First-principles data

We ran r2SCAN + spin-orbit coupling on AgBi2S3Cl (P2_1/m, monoclinic) and found that its hole-band spin splitting is 0.00 meV, its linear-in-k valence-band spin-splitting parameter is 0.00 eV Å, its energy separation of the spin-split conduction bands is 0.00 meV and its conduction-band spin-splitting coefficient α is 0.00 eV Å.

When LaScNi2Sn2 (P-3m1, trigonal) is calculated with r2SCAN meta-GGA, the incompressibility is 93 GPa.

When Mn(SeO4)2 (C2/m, monoclinic) is calculated with r2SCAN+rVV10, the average volume per atom is 13.4 Å^3/atom.

When Ba2Ag2S3 (C2/m, monoclinic) is calculated with r2SCAN+rVV10, the band-gap shift per unit pressure is 20.3 meV/GPa, the calculated ∂Eg/∂(ln V) is -1.07 eV, the calculated direct-gap volume deformation potential aV is -1.40 eV and the bulk modulus B is 52.8 GPa.

When MnNiSi (P-62m, hexagonal) is calculated with r2SCAN meta-GGA, the average volume per atom is 12.1 Å^3/atom.

We ran r2SCAN meta-GGA on V6Al2C (Immm, orthorhombic) and found that its C11 is 301 GPa, its C12 is 112 GPa, its C13 is 121 GPa, its C22 is 234 GPa, its C23 is 124 GPa and its C33 is 254 GPa.

When Zr2Cu2SnSiAs2 (P-4m2) is calculated with r2SCAN meta-GGA, the zz component of the Si electric-field-gradient tensor in its principal axis system is -4.03 ×10²¹ V/m², the η of the EFG at Si is 0.00, the zz component of the As electric-field-gradient tensor in its principal axis system is 8.27 ×10²¹ V/m², the η of the EFG at As is 0.02, the As quadrupolar coupling constant CQ (absolute value) is 62.2 MHz and the frequency of the uppermost As NQR line is 31.1 MHz.

When AgCdO2 (C2/m, monoclinic) is calculated with r2SCAN meta-GGA, the shear modulus G is 34.3 GPa, the E-modulus is 94.3 GPa, the Poisson's ratio ν is 0.38, the mass per unit volume is 8.05 g/cm³, the bulk modulus B is 125 GPa and the AU is 0.22.

We ran r2SCAN meta-GGA on Ba2PtAu3Ge4 (P-4m2, tetragonal) and found that its Ba 5p PDOS per atom integrated over occupied states is 6.0, its occupied Ba 5p band center relative to the Fermi level is -13.44 eV, its Pt 5d PDOS per atom integrated over occupied states is 9.1, its occupied Pt 5d band center relative to the Fermi level is -3.19 eV, its Au 5d PDOS per atom integrated over occupied states is 9.6 and its occupied Au 5d band center relative to the Fermi level is -5.09 eV.

We ran r2SCAN meta-GGA on ScHfFeNi (P4mm, tetragonal) and found that its shortest Hf–Fe distance is 2.66 Å, its shortest Hf–Ni distance is 2.72 Å and its shortest Sc–Fe distance is 2.76 Å.

When Rb6NbP4 (P63mc) is calculated with r2SCAN+rVV10, the mean Rb Bader volume is 30.7 Å3, the mean Nb Bader volume is 16.4 Å3 and the mean P Bader volume is 44.3 Å3.

When AcAgMo2O8 (P-3m1) is calculated with HSE06 hybrid DFT, the calculated E_gap is 4.81 eV.

When CaPd4Al6 (P-6m2) is calculated with r2SCAN meta-GGA, the reflectance at 450 nm is 52 %, the reflectance at 550 nm is 65 %, the reflectance at 633 nm is 72 % and the reflectance at 650 nm is 73 %.

We ran r2SCAN meta-GGA on Sr2CuAu4Ge3 (P-4m2, tetragonal) and found that its absorption cross section per unit volume of a small sphere in water from 400 to 700 nm is 20 μm²/μm³ and its absorption cross section per unit volume of a small sphere in water from 700 to 1350 nm is 7.5 μm²/μm³.

We ran r2SCAN meta-GGA on Pt6SnTe2 (I4mm, tetragonal) and found that its incompressibility is 145 GPa.

When TmFe2B2 (I4/mmm, tetragonal) is calculated with r2SCAN meta-GGA, the ε2^inter(3 eV) is 14 and the ε2^inter(5 eV) is 7.4.